{"formula": "CrSrF₄", "sg": "I4/mcm", "case": "at 300 K", "xc": "r2SCAN+U", "median mean free path of heat-carrying phonons [nm]": 30, "median v_g of heat-carrying phonons [km s⁻¹]": 2.6, "median heat-carrier lifetime [ps]": 11}
{"formula": "AgNbP₂O₈", "sg": "C2/m", "xc": "r2SCAN meta-GGA", "remark": "has imaginary modes", "maximum imaginary frequency in the phonon spectrum (given as negative) [1/cm]": -43, "phonon cutoff frequency [1/cm]": 1272, "highest Γ-point LO phonon wavenumber [1/cm]": 1272}
{"formula": "MnCu₄Si₂S₇", "sg": "C2", "xc": "r2SCAN and PBEsol+U", "low-frequency dielectric constant": 10}
{"formula": "tetragonal Fe2B", "sg": "I4/mcm", "xc": "GGA-PBEsol", "resistivity at 300 K with current parallel to a [uOhm cm]": 24, "c-axis resistivity at 300 K [uOhm cm]": 10, "measured": "resistivity = 38 μΩ cm (293 K)"}
{"formula": "ZnMn3O10", "sg": "P1", "xc": "r2SCAN+U+rVV10 and HSE06", "maximum polar-mode LO frequency ω_LO [1/cm]": 1602}
{"formula": "hexagonal TaB₂", "xc": "r2SCAN meta-GGA", "ħω_max [meV]": 100}
{"formula": "AuLaBaS₃", "sg": "Cmcm", "case": "free carriers (electrons)", "xc": "r2SCAN+SOC", "maximum S²σ/τ at 300 K [×10¹⁰ W/(m K² s)]": 7.4, "maximum S²σ/τ at 600 K [×10¹⁰ W/(m K² s)]": 21, "maximum S²σ/τ at 900 K [×10¹⁰ W/(m K² s)]": 33}
{"formula": "AuLa₃GeS₇", "sg": "P6₃", "xc": "r2SCAN meta-GGA", "Raman shift of the strongest line [1/cm]": 359, "% of total integrated Raman intensity in the dominant peak": 36, "Raman efficiency dS/dΩ of the most intense line [×10⁻⁹ per cm per sr]": 1300, "total Raman scattering efficiency [×10⁻⁹ per cm per sr]": 3600, "average high-frequency dielectric constant ε_∞": 6.98}
{"formula": "ordered SrSe₀.₅S₀.₅", "sg": "R-3m", "case": "free carriers (electrons)", "xc": "HSE06+SOC", "Seebeck coefficient (1e+18 cm⁻³ doping, 600 K) [uV/K]": -580, "Seebeck coefficient (1e+19 cm⁻³ doping, 600 K) [uV/K]": -383, "Seebeck coefficient (1e+20 cm⁻³ doping, 600 K) [uV/K]": -194, "Seebeck coefficient (1e+21 cm⁻³ doping, 600 K) [uV/K]": -60}
{"formula": "Ba₂CN₂F₂", "sg": "P-3m1", "xc": "r2SCAN meta-GGA", "high-frequency relative permittivity": 2.65, "vibrational part of the static dielectric constant": 5.15, "n": 1.63, "Δn": 0.173, "sub-bandgap reflectance": 0.057, "electronic polarizability [Å³ per formula unit]": 12.0}
{"formula": "Ba3Al10GeO20", "sg": "C2/m", "case": "at 300 K", "xc": "r2SCAN meta-GGA", "frequency ω at which the normalized cumulative κ_L reaches 50% [1/cm]": 54, "frequency ω at which the normalized cumulative κ_L reaches 90% [1/cm]": 320}
{"formula": "ordered W₀.₂₅Mo₀.₇₅S₂", "sg": "P-6m2", "xc": "r2SCAN+rVV10 and r2SCAN", "C11 [GPa]": 239, "C12 [GPa]": 60.7, "C13 [GPa]": 10.3, "C33 [GPa]": 48.8, "C44 [GPa]": 15.6}
{"formula": "AlCuTeS", "sg": "I2₁2₁2₁", "xc": "r2SCAN meta-GGA", "remark": "without LO-TO splitting", "highest optical phonon frequency at Γ [1/cm]": 389}
{"formula": "Hf₂TeS₆", "sg": "C2/m", "case": "free carriers (electrons)", "xc": "r2SCAN+SOC", "Seebeck coefficient (1e+18 cm⁻³ doping, 600 K) [uV/K]": -588, "Seebeck coefficient (1e+19 cm⁻³ doping, 600 K) [uV/K]": -390, "Seebeck coefficient (1e+20 cm⁻³ doping, 600 K) [uV/K]": -196, "Seebeck coefficient (1e+21 cm⁻³ doping, 600 K) [uV/K]": -79}
{"formula": "RbAsO₂", "sg": "Pbcm", "xc": "r2SCAN meta-GGA", "specific heat c_v at 298 K [J g⁻¹ K⁻¹]": 0.429}
{"formula": "MgTi2O5", "sg": "C2/c", "case": "at 300 K", "xc": "r2SCAN meta-GGA", "κ_L along a in a single 100 nm grain [W m⁻¹ K⁻¹]": 4.9, "b-axis κ_ph within one 100 nm crystallite [W m⁻¹ K⁻¹]": 4.8, "lattice thermal conductivity along the c axis within a single 100 nm grain [W m⁻¹ K⁻¹]": 6.4}